DFT results

With DFT-PBE, we obtain for hafnium nitride (HfN) (P6_3/mmc) (uniaxially strained by +1.2% along [0001]) a lowest ω_opt(Γ) (< 0 if imaginary) of 120.4 cm^-1.

With DFT-PBEsol, we obtain for 2H delafossite copper gallium oxide a lowest ω_opt(Γ) (< 0 if imaginary) of 54.29 cm^-1, a relative permittivity εr (electronic contribution, averaged over directions) of 5.932 and a long-wavelength refractive index n∞ averaged over polarisation directions of 2.436.

With RPBE, we obtain for Cu2InGaO4 (P-3m1) a lowest ω_opt(Γ) (< 0 if imaginary) of 33.60 cm^-1.

With PET-OMAD-S (machine-learned potential), we obtain for 3C-silicon carbide (uniaxially strained by -1.5% along [001]) a lowest ω_opt(Γ) (< 0 if imaginary) of 783.1 cm^-1.

Calculations on Ir2PdNiSi4 (Pm) with SevenNet-0 (machine-learned potential) (remark: doubtful: it relaxed to a cell whose proportions differ from the given one's by over 8%) yield a lowest ω_opt(Γ) (< 0 if imaginary) of 75.12 cm^-1.

With DFT-PBEsol, we obtain for ordered Ge0.25Si0.75 (P-4m2) ((100) in-plane biaxial strain of +3.6%, no out-of-plane cell relaxation) a lowest ω_opt(Γ) (< 0 if imaginary) of 127.9 cm^-1.

Calculations on NaBiF4 (R-3m) with PET-MAD-S 1.6+D3(BJ) (machine-learned potential) yield a lowest ω_opt(Γ) (< 0 if imaginary) of 79.95 cm^-1.

With r2SCAN+rVV10, we obtain for ordered SnS0.5Se0.5 (Pmn2_1) a lowest ω_opt(Γ) (< 0 if imaginary) of 37.06 cm^-1.

With SevenNet-l3i5 (machine-learned potential), we obtain for Pt2Al (P6_3/mmc) a lowest ω_opt(Γ) (< 0 if imaginary) of 51.17 cm^-1.

With MACE-MPA-0 (machine-learned potential), we obtain for LuScZr2O7 (Imma) a lowest ω_opt(Γ) (< 0 if imaginary) of -189.3 cm^-1.

Calculations on Fe6PtAu (P4/mmm) with DFT-PBEsol yield a lowest ω_opt(Γ) (< 0 if imaginary) of 93.03 cm^-1.

Calculations on a freestanding sheet of germanium selenide (GeSe) (isotropic in-plane strain of -1%) with DFT-PBE yield a lowest ω_opt(Γ) (< 0 if imaginary) of 74.66 cm^-1.

Calculations on ordered Mg0.75Zn0.25Se (R-3m) with DFT-PBEsol yield a lowest ω_opt(Γ) (< 0 if imaginary) of 52.19 cm^-1.

With DFT-PBE, we obtain for half-Heusler TiPtGe (F-43m) a lowest ω_opt(Γ) (< 0 if imaginary) of 189.8 cm^-1, a relative permittivity εr (electronic contribution, averaged over directions) of 19.80, a long-wavelength refractive index n∞ averaged over polarisation directions of 4.450 and a signed birefringence (nε − nω) of 0.000.

With RPBE, we obtain for GaAlBi2 (P-4m2) a lowest ω_opt(Γ) (< 0 if imaginary) of 38.09 cm^-1.

With DFT-PBE, we obtain for ordered Ge0.75Si0.25O2 (P2) a lowest ω_opt(Γ) (< 0 if imaginary) of 187.6 cm^-1, a relative permittivity εr (electronic contribution, averaged over directions) of 4.345 and a long-wavelength refractive index n∞ averaged over polarisation directions of 2.084.

Calculations on PbGe2Si7 (R3m) with PET-OMat-S (machine-learned potential) yield a lowest ω_opt(Γ) (< 0 if imaginary) of 26.66 cm^-1.

Calculations on Y2PtZn (P4/mmm) with SevenNet-l3i5 (machine-learned potential) yield a lowest ω_opt(Γ) (< 0 if imaginary) of 67.89 cm^-1.

Calculations on GeS2 (I-42d) with DFT-PBE yield a lowest ω_opt(Γ) (< 0 if imaginary) of 88.19 cm^-1.

Calculations on a freestanding sheet of cadmium iodide (CdI2) (isotropic in-plane strain of +1.5%) with WC yield a lowest ω_opt(Γ) (< 0 if imaginary) of 54.66 cm^-1.

Calculations on Rb4GeS4 (P-43m) with SevenNet-0 (machine-learned potential) yield a lowest ω_opt(Γ) (< 0 if imaginary) of 23.14 cm^-1.

With DFT-PBE, we obtain for SnSi2S6 (C2) a lowest ω_opt(Γ) (< 0 if imaginary) of 20.75 cm^-1.

With DFT-PBEsol, we obtain for BP (P63mc) (on the lattice of BAs) a lowest ω_opt(Γ) (< 0 if imaginary) of 215.2 cm^-1 and a relative permittivity εr (electronic contribution, averaged over directions) of 9.433. Experimentally, unstrained BP (zinc-blende, F-43m) has an electronic permittivity of 8.2.

Calculations on L11 NiCu (R-3m) (at 4.5 GPa) with EAM (force field) yield a lowest ω_opt(Γ) (< 0 if imaginary) of 126.0 cm^-1.

With DFT-PBEsol, we obtain for ordered Sc0.5In0.5N (P4/mmm) a lowest ω_opt(Γ) (< 0 if imaginary) of 151.0 cm^-1.

Calculations on TiSn3O8 (Immm) (uniaxially strained by -1.5% along [100]) with DFT-PBE yield a lowest ω_opt(Γ) (< 0 if imaginary) of 98.70 cm^-1.

Calculations on scandium niobate (ScNbO4) (P-4m2) (P = 8 GPa) with MACE-MPA-0 (machine-learned potential) yield a lowest ω_opt(Γ) (< 0 if imaginary) of -91.95 cm^-1.

With PBE+D3(BJ), we obtain for zirconium tetrachloride (ZrCl4) (P2/c) (+1.5% (010) biaxial strain) a lowest ω_opt(Γ) (< 0 if imaginary) of 38.94 cm^-1, a relative permittivity εr (electronic contribution, averaged over directions) of 3.310 and a long-wavelength refractive index n∞ averaged over polarisation directions of 1.819.

Calculations on RuCo2NiSi8 (P4/mmm) with SevenNet-l3i5 (machine-learned potential) yield a lowest ω_opt(Γ) (< 0 if imaginary) of 94.38 cm^-1.

Calculations on LiGaZr2O6 (P4/mmm) with SevenNet-0 (machine-learned potential) yield a lowest ω_opt(Γ) (< 0 if imaginary) of -266.3 cm^-1.

Calculations on beta-InSe (P63/mmc) (+0.8% biaxial strain in the (0001) plane) with r2SCAN+D4 yield a lowest ω_opt(Γ) (< 0 if imaginary) of 16.18 cm^-1.

Calculations on rhombohedral KNbO3 (R3m) with DFT-PBEsol yield a lowest ω_opt(Γ) (< 0 if imaginary) of 179.3 cm^-1, a relative permittivity εr (electronic contribution, averaged over directions) of 5.548, a long-wavelength refractive index n∞ averaged over polarisation directions of 2.355 and a signed birefringence (nε − nω) of -0.088. In the lab, KNbO3 (Amm2) shows an electronic permittivity of 4.69, a refractive index of 2.33 (at 633 nm) and a size of the birefringence of 0.1478 (single crystal).